DFT results

At the DFT-PBEsol level, Br1 Cl4 I1 Rb2 Se1 (I4mm) (-1.2% (110) biaxial strain) shows a calculated band gap Eg of 1.6 eV.

At the TPSS level, β-tin (uniaxially strained by -3.6% along [100]) (remark: doubtful) shows an E_strain of -1.284 meV/atom.